| compound | space group | case | method | remark | result |
|---|---|---|---|---|---|
| Ti2Mo3Si3 | C2/c | Mn substituting for Ti, 1 in 8 | DFT (r2SCAN) | - | unit cell dimension a 10.87 Å; cell length b 9.661 Å; lattice parameter c 4.931 Å; mean dopant–neighbour distance over the 15 closest atoms 2.879 Å; per-atom volume change ΔV/V_0 -0.562 % |
| monoclinic ordered La2Br2.5Cl0.5 | C2/m, No. 12 | neutral La vacancy (next to 4 Br and 2 Cl), 30-atom cell, from the pure elements | r2SCAN+SOC | doubtful: it includes the strain energy of another functional's geometry | formation energy 0.18 eV |
| trigonal Pt2VS6 | P-3m1, No. 164 | Cr substituting for vanadium, 1 in 4 | r2SCAN+rVV10 | - | substitutional energy 0.51 eV |
| tetragonal ZnCuMg4 | I422, No. 97 | - | mBEEF | - | computed bandgap 0.00 eV |
| tetragonal CdAlIn6Mg8 | I4/mmm, No. 139 | - | rMGGAC | - | electronic DOS in a window of about ±0.4 eV centered on the Fermi energy 0.347 states/eV per atom |
| monoclinic ZnSn2Mg3O6 | Pm, No. 6 | Sb substituting for Sn (site 1 of 2), 1 in 4 | TASK | - | computed widest band gap in the vicinity of the Fermi level 1.285 eV; computed ε(lowest unoccupied) − ε(highest occupied) 0.000 eV |
| Ca2LaGa6 | P6/mmm | - | DFT-PBEsol | - | unit cell dimension a 7.352 Å; lattice parameter c 4.338 Å; volumetric mass density 5.213 g/cc; mean nearest-neighbour distance 2.719 Å; min. internuclear distance 2.442 Å |
| Ge4S2SeTe | R3m | - | PET-OMat-S (machine-learned potential) | - | elastic constant C44 25.96 GPa; Hill-averaged Poisson ratio 0.266; longitudinal wave velocity of the polycrystalline aggregate 3.472 km s⁻¹; aggregate shear-wave velocity V_S 1.960 km s⁻¹; Debye temperature from elastic constants 226.2 K |
| orthorhombic WSi2C3 (100) surface | Imm2, No. 44 | 7.6 Å film | DFT (r2SCAN) | - | work function φ 4.75 eV |
| orthorhombic TaZrCrC3 (010) surface | Imm2, No. 44 | 8.9 Å film | r2SCAN+rVV10 | - | computed bandgap 0.00 eV |
| orthorhombic NiPt3 | Pmmm, No. 47 | Cu substituting for Ni, 1 in 8 | DFT (r2SCAN) | doubtful: it includes the strain energy of another functional's geometry | substitutional energy -0.05 eV |
| CaCuAs | P31m | neutral As vacancy (next to 6 Ca and 3 Cu), 27-atom cell | hybrid DFT (HSE06) | - | computed widest band gap in the vicinity of the Fermi level 0.735 eV; computed ε(lowest unoccupied) − ε(highest occupied) 0.000 eV |
| cubic AlNiCoNb | F-43m, No. 216 | neutral Nb vacancy, 32-atom cell, from the pure elements | PET-OMat-S (machine-learned potential) | - | formation energy 0.97 eV |
| monoclinic PtCo2 (100) surface | C2/m, No. 12 | 3.9 Å film | HSEsol | - | net magnetic moment μ 1.64 μB per atom |
| orthorhombic ordered Hg0.4Zn0.6S | Imm2, No. 44 | - | DFT (LDA) | - | computed minimum vertical band gap 0.402 eV |
| rhombohedral SnSSe | R3m, No. 160 | neutral H interstitial defect, 24-atom cell, from the pure elements | hybrid DFT (HSE06) | doubtful: it includes the strain energy of another functional's geometry | formation energy 0.66 eV |
| Hf5Ru4Zn | P4/mmm | (110) surface, 9.1 Å film | MACE-MPA-0 (machine-learned potential) | - | surface energy σ 1.85 J m-2 |
| tetragonal NiCo2Mo | I-4m2, No. 119 | - | DFT (r2SCAN) | - | electronic DOS in a window of about ±0.2 eV centered on the Fermi energy 0.663 states/eV per atom; mean carrier speed at the Fermi energy 2.975 10⁵ m/s; degree of spin polarisation around E_F 21.07 %; maximum local spin moment 1.552 Bohr magnetons |
| monoclinic BiCaS2Cl | C2/m, No. 12 | Ge substituting for Bi, 1 in 6 | DFT (r2SCAN) | - | unit cell dimension a 13.37 Å; cell length b 3.984 Å; lattice parameter c 9.991 Å; mean dopant–neighbour distance over the 5 closest atoms 2.670 Å; per-atom volume change ΔV/V_0 -0.560 % |
| orthorhombic MoW2Ta | Pmmm, No. 47 | neutral W vacancy (next to 4 Mo and 4 W), 32-atom cell | optB88-vdW | - | electronic DOS in a window of about ±0.4 eV centered on the Fermi energy 0.605 states/eV per atom |
| tetragonal Pt3Co4 | I4/mmm, No. 139 | - | DFT-PBEsol | - | electronic DOS in a window of about ±0.2 eV centered on the Fermi energy 0.933 states/eV per atom; degree of spin polarisation around E_F -50.91 %; arithmetic mean of the Voigt and Reuss shear moduli 118.9 GPa; Young's modulus (Voigt–Reuss–Hill average) 308.8 GPa; elastic constant C11 475.4 GPa; elastic constant C12 120.2 GPa |
| tetragonal Ga2MoTa2 (100) surface | P4/mbm, No. 127 | 6.7 Å film | DFT (r2SCAN) | - | electronic DOS in a window of about ±0.2 eV centered on the Fermi energy 0.821 states/eV per atom |
| tetragonal PdBaP | I41md, No. 109 | - | DFT-PBEsol | - | lowest optical-branch frequency at the BZ center (negative for an imaginary mode) 83.62 cm^-1 |
| hexagonal Hf3C2Si | P63/mmc, No. 194 | - | hybrid DFT (HSE06) | - | electronic DOS in a window of about ±0.4 eV centered on the Fermi energy 0.234 states/eV per atom |